Computed values

HSE predicts that a sodium chromate(100) slab (I-42m, #121) (8.3-Å-thick slab) has an E_vac − E_CBM of 3.65 eV.